DFT results

| Formula | System | Theory | Remark | Initial-state In 1s core-level shift (CLS) from the mean In binding energy in the defect-free film [eV] | In 1s BE shift (initial state only, same atom, defective minus pristine) [eV] |
|---|---|---|---|---|---|
| amorphous InGaZnO4 (a-InGaZnO4) | In atom (bonded to 6 O; 3.52 Å from the defect) at an O vacancy (charge +2; the missing O was bonded to 3 In and 1 Zn; nearest metals In at 2.2 Å, Zn at 2.3 Å, In at 2.4 Å, In at 2.6 Å and Ga at 3.1 Å) | r²SCAN | not checked against measurements; a learned potential made the glass; without the cell's charged background, about 0.2 eV higher per unit of positive charge; with the core hole its sign may differ | 0.32 | 0.44 |